First-principles data

compound; system; theory; remark; Fermi level above the amorphous InGaZnO4 VBM at which charge states +7 and +5 have equal formation energy [eV]
C_O-H complex near the a-SiO2/a-InGaZnO4 interface; 6.4 Å into the a-InGaZnO4 from interface 2; HSE06; "one site in one model; the glass itself may hold the carrier; includes a wider rearrangement of the stack; an unsure charge correction; its depth differs with its charge; this method missed its lab check"; 2.23